DFT results

Q: What does PET-OMAD-S (machine-learned potential) give for Nb6InPb (Pm-3, cubic) (biaxial ε∥ = -3%, (001) plane)?
A: The energy relative to the unstrained cell is 26.05 meV/atom and the mean in-plane stress, positive in tension is -8.071 GPa.